1. V2MnBr6 [C2/m]: HSE12 (remark: not the ground state) maximum local spin moment 4.594 Bohr magnetons
2. AgAlS2 [Pna21], (010) surface, 7.9 Å film: GW (G0W0 from PBE) calculated direct band gap 3.910 eV; vs measured: bulk AgAlS2 (chalcopyrite, I-42d): band gap 3.13 eV